{"formula": "Al₃GaIn₃As₇", "sg": "R3m, #160", "xc": "r²SCAN", "D_calc [g/cm³]": 4.802, "mean nearest-neighbour (NN) spacing [angstrom]": 2.501, "length of lattice vector a [angstrom]": 4.140, "unit-cell edge length c [angstrom]": 71.25, "average As-site bond length (4 nearest neighbors) [angstrom]": 2.540}
{"formula": "SrMgSbH", "sg": "P3m1", "xc": "r²SCAN", "D_calc [g/cm³]": 4.113, "mean nearest-neighbour (NN) spacing [angstrom]": 2.313, "length of lattice vector a [angstrom]": 4.657, "unit-cell edge length c [angstrom]": 5.045, "d_avg (Mg site to first-shell neighbours) [angstrom]": 1.897}
{"formula": "ordered Cd₀.₆Hg₀.₄Se₀.₂Te₀.₈", "sg": "R3m, #160", "xc": "r²SCAN", "D_calc [g/cm³]": 6.481, "mean nearest-neighbour (NN) spacing [angstrom]": 2.785, "length of lattice vector a [angstrom]": 4.588, "unit-cell edge length c [angstrom]": 55.99, "average Hg-site bond length (4 nearest neighbors) [angstrom]": 2.831}
{"formula": "Na2Ga2Se3Te", "sg": "C2", "xc": "HSE06", "D_calc [g/cm³]": 4.011, "mean nearest-neighbour (NN) spacing [angstrom]": 2.556, "length of lattice vector a [angstrom]": 11.91, "lattice parameter b [angstrom]": 6.653, "unit-cell edge length c [angstrom]": 6.801, "β angle of the conventional unit cell [degrees]": 122.3}
{"formula": "Ti2NbPt", "sg": "Fm-3m", "xc": "r²SCAN", "D_calc [g/cm³]": 10.04, "mean nearest-neighbour (NN) spacing [angstrom]": 2.742, "length of lattice vector a [angstrom]": 6.332, "average Pt-site bond length (8 nearest neighbors) [angstrom]": 2.742}
{"formula": "NbZn3Pt4", "sg": "I4/mmm", "xc": "r²SCAN", "D_calc [g/cm³]": 14.86, "mean nearest-neighbour (NN) spacing [angstrom]": 2.724, "length of lattice vector a [angstrom]": 5.723, "unit-cell edge length c [angstrom]": 7.296, "average distance from Nb to its 12 nearest neighbors [angstrom]": 2.770, "average distance from Zn to its 12 nearest neighbors [angstrom]": 2.770}
{"formula": "Ni₃CuRh₂", "sg": "Cmmm, #65", "xc": "r²SCAN", "D_calc [g/cm³]": 10.26, "mean nearest-neighbour (NN) spacing [angstrom]": 2.442, "length of lattice vector a [angstrom]": 4.211, "lattice parameter b [angstrom]": 12.67, "unit-cell edge length c [angstrom]": 2.703, "average Ni-site bond length (8 nearest neighbors) [angstrom]": 2.510}
{"formula": "Mo₃ZrTi₄C₄", "sg": "R3m, #160", "xc": "r²SCAN", "D_calc [g/cm³]": 6.449, "mean nearest-neighbour (NN) spacing [angstrom]": 2.115, "length of lattice vector a [angstrom]": 6.086, "unit-cell edge length c [angstrom]": 14.90, "average Zr-site bond length (3 nearest neighbors) [angstrom]": 2.290}
{"formula": "RhAsS", "sg": "P2₁3, #198", "xc": "r²SCAN", "D_calc [g/cm³]": 7.115, "mean nearest-neighbour (NN) spacing [angstrom]": 2.337, "length of lattice vector a [angstrom]": 5.808, "average S-site bond length (4 nearest neighbors) [angstrom]": 2.388, "expt.": "RhAsS (pyrite type, Pa-3): density 7.22 g/cm³ (298 K, X-ray density)"}
{"formula": "MgNaP", "sg": "P-6m2, #187", "xc": "r²SCAN", "D_calc [g/cm³]": 1.819, "mean nearest-neighbour (NN) spacing [angstrom]": 2.754, "length of lattice vector a [angstrom]": 4.255, "unit-cell edge length c [angstrom]": 4.557, "average Mg-site bond length (3 nearest neighbors) [angstrom]": 2.456}
{"formula": "Co₅Fe₄", "sg": "I4/mmm, #139", "xc": "PBEsol", "D_calc [g/cm³]": 8.860, "mean nearest-neighbour (NN) spacing [angstrom]": 2.435, "length of lattice vector a [angstrom]": 7.445, "unit-cell edge length c [angstrom]": 3.504, "average Co-site bond length (12 nearest neighbors) [angstrom]": 2.467}
{"formula": "CuAgZnSiSe4", "sg": "I-4", "xc": "HSE06", "D_calc [g/cm³]": 5.255, "mean nearest-neighbour (NN) spacing [angstrom]": 2.383, "length of lattice vector a [angstrom]": 5.602, "unit-cell edge length c [angstrom]": 11.70, "average distance from Cu to its 4 nearest neighbors [angstrom]": 2.442, "average distance from Ag to its 4 nearest neighbors [angstrom]": 2.617}
{"formula": "Cu₂MgSiO₃Se", "sg": "Cm, #8", "xc": "r²SCAN", "D_calc [g/cm³]": 4.425, "mean nearest-neighbour (NN) spacing [angstrom]": 1.841, "length of lattice vector a [angstrom]": 6.689, "lattice parameter b [angstrom]": 6.621, "unit-cell edge length c [angstrom]": 5.739, "β angle of the conventional unit cell [degrees]": 115.2}
{"formula": "CdTe5", "sg": "P2/m", "xc": "PBEsol", "D_calc [g/cm³]": 6.881, "mean nearest-neighbour (NN) spacing [angstrom]": 2.984, "length of lattice vector a [angstrom]": 4.251, "lattice parameter b [angstrom]": 6.139, "unit-cell edge length c [angstrom]": 7.250, "β angle of the conventional unit cell [degrees]": 106.8}
{"formula": "ScAl2N3", "sg": "Imm2", "xc": "r²SCAN", "D_calc [g/cm³]": 3.345, "mean nearest-neighbour (NN) spacing [angstrom]": 1.924, "length of lattice vector a [angstrom]": 3.190, "lattice parameter b [angstrom]": 9.691, "unit-cell edge length c [angstrom]": 4.526, "average Al-site bond length (4 nearest neighbors) [angstrom]": 1.908}
{"formula": "chalcopyrite zinc tin antimonide", "xc": "r²SCAN", "D_calc [g/cm³]": 5.627, "mean nearest-neighbour (NN) spacing [angstrom]": 2.693, "length of lattice vector a [angstrom]": 6.311, "unit-cell edge length c [angstrom]": 12.67, "average Sb-site bond length (4 nearest neighbors) [angstrom]": 2.740, "expt.": "density 5.752 g/cm³ (chalcopyrite, X-ray), a = 6.273, c = 12.546 Å (chalcopyrite, 298 K)"}